crystal; space group; system; method; remark; result
Ru(CH3C(O)CHC(CH2)O)(acac) adsorbed on Al/Ru-terminated RuAl(110); -; acac: acetylacetonate; rev-vdW-DF2; -; "net Bader charge of the adsorbate -1.96 e; Δφ on adsorption at 1.77 nm² per adsorbate -0.81 eV; highest adsorbate normal-mode frequency (harmonic approximation) 3060 cm-1"
gas-phase oxidative addition of H2S to Ru(CO)4 to form RuH(SH)(CO)4; -; -; ωB97X-D3(BJ); -; "S(TS) − S(separated reactants) at 298 K and 1 bar on the singlet spin surface -149.2 J/(mol K); ZPE contribution to ΔH‡ relative to the separated reactants on the singlet surface 1.9 kJ mol⁻¹"
rhombohedral ZnInGaO4; R3m, rhombohedral; substitutional Fe impurity at the Ga site, ordered host lattice, charge-neutral defect with 5 unpaired electron spins, N_defect = 1 x 10^20 cm^-3; PBEsol (partly with r2SCAN force constants) + T-matrix and Boltzmann transport; "the same calculation in r2SCAN missed its lab check; leaves out scattering by the defect's spin or reorientation; the real, disordered material conducts heat much less well"; mean phonon relaxation rate due to defect scattering at 2 THz 0.31 ns⁻¹
In-Ga-Zn oxide (amorphous, 4:2:3 metal atomic ratio); -; "O atom (neighbours Ga at 1.88 Å (which has 4 O), Ga at 1.97 Å (2 O), In at 2.12 Å (5 O), Zn at 2.31 Å (4 O); 2.64 Å from the defect) at an O vacancy holding one H (charge 0; as H on metal; the missing O was bonded to 1 In, 1 Ga and 1 Zn; nearest metals Ga at 2.1 Å, Zn at 2.2 Å, In at 2.5 Å, Zn at 3.0 Å and Zn at 3.5 Å)"; HSE06 on r2SCAN geometries; "a learned potential made the glass; it may ionize in a larger cell; this form is never the stable one in HSE06"; "s contribution to the local spin moment in the PAW sphere 0.004 electrons; p-electron spin moment of the atom within its PAW sphere 0.044 electrons"